Calculations on hexagonal BeThGe (P6_3/mmc) with phonons alone in r²SCAN, at 300 K yield an electron mean free path λ at 300 K (r2SCAN) of 24.6 nm. With phonons alone in r²SCAN, at 300 K, we obtain for Ti3Co3B2P (P-62m) an electron mean free path λ at 300 K (r2SCAN) of 7.2 nm. Calculations on tetragonal AuCs2 (I4/mmm) with phonons alone in r²SCAN, at 300 K yield an electron mean free path λ at 300 K (r2SCAN) of 12.9 nm. Calculations on tetragonal Rh2ThB2 (I4/mmm) with phonons alone in r²SCAN, at 300 K yield an electron mean free path λ at 300 K (r2SCAN) of 10.9 nm.